Computed values

At the LDA level, a 3C-GaP(110) slab (thickness t = 3.9 Å) (remark: doubtful: it includes the strain energy of another functional's geometry) shows an E$_{surf}$ of 0.78 J/m². In the lab, it shows a surface energy of 0.94 J/m² ((110) face, fracture energy, fracture experiments).
At the PBEsol level, a monoclinic PdSeS(001) slab (space group No. 14) (thickness t = 11.4 Å) shows an E$_{surf}$ of 0.70 J/m².